DFT results

a-Ta2O5–Y2O3 (50 mol% Ta2O5, 50 mol% Y2O3) | r2SCAN+rVV10 (remark: a learned potential made the glass) | ρ 6.90 g/cc